Calculated properties

## orthorhombic AgCaMg in Pnma, no. 62
DFT-r2SCAN results
density: 3.84 g/cm³
cohesive energy: 2.49 eV/atom
states at Fermi level: 0.50 per eV per atom

## CsCl-type LiPd in Pm-3m, no. 221
DFT-r2SCAN results
density: 7.26 g/cm³
energy above competing phases: 23 meV/atom
cohesive energy: 3.23 eV/atom
states at Fermi level: 0.28 per eV per atom

## triclinic CuF6V in P-1, no. 2
r²SCAN+U results
density: 3.85 g/cm³
energy above competing phases: 15 meV/atom

## W2Re3B2 in C2/c
DFT-r2SCAN results
density: 18.10 g/cm³
energy above competing phases: 44 meV/atom
cohesive energy: 7.50 eV/atom
states at Fermi level: 0.38 per eV per atom

## cubic PTlZn in P213, no. 198
DFT-r2SCAN results
density: 7.18 g/cm³
energy above competing phases: 66 meV/atom
cohesive energy: 2.45 eV/atom

## Ti2Xe3F14 in P-1
r²SCAN+D4 results
density: 3.37 g/cm³

## tetragonal CoNaS2 in I-42d, no. 122
DFT-r2SCAN results
density: 3.09 g/cm³
energy above competing phases: 127 meV/atom
cohesive energy: 3.64 eV/atom
states at Fermi level: 0.08 per eV per atom

## orthorhombic CaGe4Mn4Zn4 in Imm2, no. 44
DFT-r2SCAN results
density: 6.45 g/cm³
energy above competing phases: 128 meV/atom
cohesive energy: 2.93 eV/atom
states at Fermi level: 0.44 per eV per atom

## monoclinic lithium metaplumbate in C2/c, no. 15
DFT-r2SCAN results
density: 6.98 g/cm³
energy above competing phases: -36 meV/atom
cohesive energy: 4.00 eV/atom

## hexagonal Co3Os2Si in P63/mmc, no. 194
DFT-r2SCAN results
density: 13.97 g/cm³
energy above competing phases: 155 meV/atom
cohesive energy: 5.85 eV/atom
states at Fermi level: 0.82 per eV per atom

## CaAs2O6 in Fddd, no spin
r²SCAN+rVV10 results
density: 4.68 g/cm³
cohesive energy: 4.77 eV/atom

## monoclinic yttrium manganite in P21/m, no. 11
DFT-r2SCAN results
density: 5.72 g/cm³
energy above competing phases: 54 meV/atom
cohesive energy: 6.15 eV/atom
experimental value: YMnO3 (hexagonal, P63cm): density = 5.14 g/cm³ (single crystal)

## Al2HfSe4 in P3m1
DFT-r2SCAN results
density: 4.90 g/cm³
energy above competing phases: 12 meV/atom
cohesive energy: 4.52 eV/atom

## tetragonal PSZr in P4/nmm, no. 129
DFT-r2SCAN results
density: 5.02 g/cm³
energy above competing phases: 67 meV/atom
cohesive energy: 5.42 eV/atom
states at Fermi level: 0.32 per eV per atom

## cubic LaRhSi in P213, no. 198
DFT-r2SCAN results
density: 6.86 g/cm³
energy above competing phases: -35 meV/atom
cohesive energy: 5.73 eV/atom
states at Fermi level: 0.306 per eV per atom

## tetragonal BCoMg in P4/nmm, no. 129
r²SCAN+rVV10 results
density: 4.55 g/cm³
cohesive energy: 4.52 eV/atom
states at Fermi level: 0.208 per eV per atom

## monoclinic Li2Te3Ti in C2/m, no. 12
r²SCAN+rVV10 results
density: 5.09 g/cm³
energy above competing phases: 60 meV/atom
cohesive energy: 3.56 eV/atom

## monoclinic BaMoO8P2 in C2/m, no. 12
r²SCAN+U results
density: 4.13 g/cm³
energy above competing phases: -19 meV/atom

## 2H-LiNbSe2 in P63/mmc
r²SCAN+rVV10 results
density: 5.94 g/cm³
energy above competing phases: -75 meV/atom
cohesive energy: 4.69 eV/atom

## Cs2Mn2PN in P4mm
DFT-r2SCAN results
density: 3.87 g/cm³
cohesive energy: 3.11 eV/atom
states at Fermi level: 0.552 per eV per atom

## triclinic Hf4Nb2O13 in P1, no. 1
r²SCAN+rVV10 results
density: 8.94 g/cm³
energy above competing phases: 128 meV/atom
cohesive energy: 7.46 eV/atom

## cubic Cl6CuInRb2 in Fm-3m, no. 225
DFT-r2SCAN results
density: 3.62 g/cm³
energy above competing phases: 21 meV/atom
cohesive energy: 3.17 eV/atom

## hexagonal Ni3SSe2 in P63/mmc, no. 194
DFT-r2SCAN results
density: 6.55 g/cm³
energy above competing phases: 14 meV/atom
cohesive energy: 4.04 eV/atom

## tetragonal CeOsSi in P4/nmm, no. 129
DFT-r2SCAN results
density: 9.71 g/cm³
energy above competing phases: -39 meV/atom
cohesive energy: 6.29 eV/atom
states at Fermi level: 0.94 per eV per atom